Simulation summary

Crystal	Case	Theory	Remark	Result
amorphous InGaZnO4 of low density (5.24 g/cm³)	O atom (neighbours Ga at 1.85 Å (which has 4 O), Zn at 1.93 Å (4 O), In at 2.17 Å (6 O); 3.27 Å from the defect) at an O vacancy (charge 0; the missing O was bonded to 1 Ga and 2 Zn; nearest metals Ga at 1.6 Å, Zn at 1.7 Å, Zn at 2.1 Å, Zn at 2.9 Å and Ga at 3.0 Å)	HSE06 ΔSCF on r2SCAN geometries	not checked against measurements; a learned potential made the glass; includes a lasting rearrangement of the glass	O 1s binding energy relative to the average for oxygen in the defect-free film -0.07 eV
substitutional Cl on the O site in amorphous Ga-Zn-O (Ga:Zn = 2:1)	at an O site with original bond lengths of 1.82 and 1.84 Å (Ga–O) and 1.95 Å (Zn–O)	DD-PBE0	a learned potential made the glass; not checked against measurements; one site in one model; includes a lasting rearrangement of the glass	(-/+) charge transition level below the CBM 0.11 eV